rev-vdW-DF2 predicts that SiH3N(CH3)2 adsorbed on Si-terminated tetragonal MoSi2(112) precovered with 16.9 Si per nm² (1.24 nm² cell) (remark: the surface itself rearranges; the layer has a lower arrangement that the search missed) has a minimum bond length from adsorbed-species nitrogen to surface silicon of 2.00 Å, an adsorbate C–N bond length of 1.49 Å, an adsorbate N–Si bond length of 1.84 Å and a largest Si-H bond length inside the adsorbate of 1.49 Å.
rev-vdW-DF2 gives SiI₃N(CH₃)₂/Mo₃Si(110) (Si-terminated) (remark: an adsorbate has partly split) a minimum bond length from adsorbed-species nitrogen to surface silicon of 1.99 Å, a nearest-neighbor distance from adsorbate Si to surface Si of 2.70 Å, a minimum bond length from adsorbed-species iodine to surface molybdenum of 2.88 Å, a minimum bond length from adsorbed-species iodine to surface silicon of 2.66 Å, a largest C-N bond length inside the adsorbate of 1.50 Å and an adsorbate N–Si bond length of 2.04 Å.